DFT results

Formula	Space group	System	Functional	Remark	Result
ZnPtBa	P6$_3$/mmc	-	PET-OMat-S (machine-learned potential)	-	C$_{44}$ 19.30 GPa; polycrystalline Poisson's ratio ν (Hill average) 0.360; polycrystalline longitudinal elastic wave velocity v$_l$ 2.933 km s⁻¹; speed of sound (shear waves, polycrystal) 1.371 km s⁻¹; Debye temperature Θ$_D$ from the average sound velocity 153.3 K
ZrTi4Mn	C2/m	-	MVS	-	DOS within ~0.4 eV of E$_F$ 0.828 states/eV per atom
CaYNi2As2	P63/mmc	Cu substituting for Ni, 1 in 12	DFT-HSE06	-	DOS within ~0.4 eV of E$_F$ 0.254 states/eV per atom
CdRb$_2$Cl$_2$Br$_2$	I4/mmm	neutral interstitial Cu, 35-atom cell	r2SCAN+rVV10	doubtful	net spin magnetization integrated over the cell 0.500 μB; maximum local spin moment 0.044 μB
BaCa3Pd2O6	C2	-	DFT-r2SCAN	-	average nearest-neighbor distance around Ba (CN = 7) 2.666 Å; average nearest-neighbor distance around Ca (CN = 7) 2.550 Å
TaNb3O10	P1	F substituting for O (site 2 of 10), 1 in 20	DFT-HSE06	-	theoretical widest gap in the density of states around E$_F$ 3.137 eV; theoretical E$_{LUMO}$ − E$_{HOMO}$ 0.000 eV
γ-MnO2	C2/m	(001) surface, 15.0 Å film	DFT-HSE06	not the ground state	maximum local spin moment 2.769 μB
(010)-oriented NiLa$_3$Si$_3$ surface	Imm2	4.3 Å film	DFT-PBEsol	-	DOS within ~0.2 eV of E$_F$ 1.079 states/eV per atom
CuHfSi$_2$	-	(100)-oriented film, about 7 Å thick, with Ag for the outermost Cu	DFT-PBEsol	-	DOS within ~0.2 eV of E$_F$ 0.547 states/eV per atom
ZnRh$_4$Hf$_2$Sc	R-3m	-	AM05	-	DOS within ~0.4 eV of E$_F$ 0.564 states/eV per atom
InCuNi$_4$	F-43m	neutral missing In atom, 24-atom cell	TASK	not the ground state; doubtful	DOS within ~0.4 eV of E$_F$ 0.938 states/eV per atom
Mn$_2$Mg$_{25}$Se$_{27}$	Imm2	close pair	DFT-r2SCAN	-	net spin magnetization integrated over the cell 10 μB; maximum local spin moment 4.475 μB; pair binding energy (negative = bound) 0.014 eV
KTbS2	R-3m	(11-20) surface, 8.0 Å film	DFT-PBEsol	-	electron affinity 3.49 eV
(100)-oriented InAgKCl$_6$ surface	C2	6.9 Å film	PET-OMAD-S (machine-learned potential)	-	specific surface energy 0.12 J/m2
(100)-oriented AgScSe$_2$ surface	P2$_1$2$_1$2$_1$	4.0 Å film	HISS+SOC	-	theoretical min. direct gap 3.289 eV
A15 AuTa$_3$	-	vanadium replacing Au, 1 in 8	PET-OMat-S (machine-learned potential)	-	substitution energy -0.30 eV